DFT results

| crystal | space group | case | theory | result |
|---|---|---|---|---|
| As2Ga5P2Sb | I-4m2 | - | B3LYP | calculated direct gap Eg,dir 1.524 eV |
| Au3SSe3Ta | R3m | - | DD-PBE0 | calculated direct gap Eg,dir 1.773 eV |
| Mg5S2Te4Zn | P3m1 | +2.4% biaxial strain in the (0001) plane | HSE | calculated direct gap Eg,dir 2.546 eV; elastic strain energy 8.183 meV/atom; direction-averaged in-plane stress σip (positive for tension) 1.828 GPa |
| AlAsIn4P4 | I-4m2 | at 1 GPa | vdW-DF3-opt2 | calculated direct gap Eg,dir 0.666 eV |
| Li2SiO3 (lithium metasilicate) | Cc | - | HSE | calculated direct gap Eg,dir 7.273 eV |
| Al5C3N | P6_3mc | +0.5% uniaxial strain along [11-20] | GGA-PBEsol | calculated direct gap Eg,dir 1.490 eV |
| barium titanium niobium oxide (BaTiNb2O8) | P-3m1 | - | DD-r2SCANH | calculated direct gap Eg,dir 5.782 eV |
| zinc aluminate spinel | - | -1.5% biaxial strain in the (001) plane | HSE | calculated direct gap Eg,dir 6.095 eV |